| Formula | Space group | Case | Method | Remark | DOS within ~0.4 eV of E_F [states/eV per atom] |
|---|---|---|---|---|---|
| Nb5Sb4 | I4/m | neutral O interstitial, 27-atom cell | GGA-PBE | - | 0.516 |
| rock-salt WC | - | - | GGA-PBEsol | - | 0.510 |
| Ag9Ga2Sn | P-3 | neutral Sn-on-Ga antisite, 36-atom cell | GGA-PBEsol | - | 0.302 |
| SnGeSi | P3m1, #156 | In atom occupying a Ge lattice site (In_Ge) (next to 1 Ge and 3 Sn), site fraction 1/8 | PBEsol+D3(BJ) | - | 0.119 |
| LaB₄C₂ | Amm2, #38 | Cl atom occupying a C lattice site (Cl_C), site fraction 1/8 | GGA-PBE | - | 0.129 |
| W₃Ge₂Si₄ | Fmm2, #42 | - | GGA-PBEsol | - | 0.182 |
| B2 AlRu | - | - | GGA-PBEsol | - | 0.755 |
| MoTaS₄ | P6̄m2, #187 | P atom occupying a S lattice site (P_S) (next to 3 Mo), site fraction 1/16 | vdW-DF-C09 | doubtful | 0.436 |
| rutile-type RuO₂ | - | neutral interstitial C (Cᵢ), 24-atom simulation cell | LAK | - | 0.462 |
| CdPt₅P | P4/mmm, #123 | - | GGA-PBE | - | 0.407 |
| ZrTiN2 | R-3m | Hf substituting for Ti, 1 in 7 | GGA-PBE | - | 0.402 |
| güggenite (Cu₂MgO₃) | - | - | DFT-LDA | - | 0.346 |